Calculated properties

Task: estimate the HSE06 result for lanthanum zirconate pyrochlore.
Answer: calculated widest gap near the Fermi level 5.540 eV and calculated gap between filled and empty levels 5.540 eV

Task: estimate the r2SCAN+rVV10 result for NiCr2TiO6 (R3).
Answer: calculated widest gap near the Fermi level 1.859 eV and calculated gap between filled and empty levels 1.859 eV

Task: estimate the DD-RSH-CAM result for In5As3S3 (Pm).
Answer: calculated widest gap near the Fermi level 1.169 eV and calculated gap between filled and empty levels 1.169 eV

Q: What does DD-RSH-CAM give for BaAg2GeSe4 (I222)?
A: The calculated widest gap near the Fermi level is 1.390 eV and the calculated gap between filled and empty levels is 1.390 eV.
In the lab, BaAg2GeSe4 (I222) shows a band gap of 1.57 eV (orthorhombic).